First-principles data

Formula & Space group & System & Theory & Remark & Result \\
\hline
monoclinic Al$_8$Pd$_4$Th & C2/m & silver-for-palladium substitution, 1/8 substitution & PET-OMat-S (machine-learned potential) & - & substitution energy 1.7 eV \\
rhombohedral Bi$_2$AgNaO$_6$ & R3 & - & PW91 & - & elastic Debye temperature 236.0 K \\
BiSb3Se3Te3 & Cm & As substituting for Se (site 2 of 3), 1 in 9 & r2SCAN+D3(BJ) & doubtful: the moment doesn't fit the electron count, so bands are partly filled on this k-mesh & net spin moment of the cell 0.555 μB; largest spin moment on one atom 0.058 μB \\
Li3N & P6/mmm & neutral Li vacancy (2-fold site), 32-atom cell & DFT (PBEsol) & - & largest spin moment on one atom 0.298 μB \\